Calculated properties

freestanding Al2O3 thin film with (001) surfaces and 4 cation layers derived from the bulk θ structure (C2/m), hkl relative to a 11.8 Å × 2.9 Å × 5.6 Å cell, unpassivated
functional: r2SCAN+rVV10
remark: not checked against measurements; it may have no barrier to the lower form; only metastable
surface stress f along the 2.90 Å cell axis (f > 0 for tension): 5.77 N/m
surface stress f⊥ (perpendicular to the 2.90 Å cell edge, positive for tension): 4.97 N/m
magnitude of the surface shear stress along the 2.90 Å cell edge: 0.00 N/m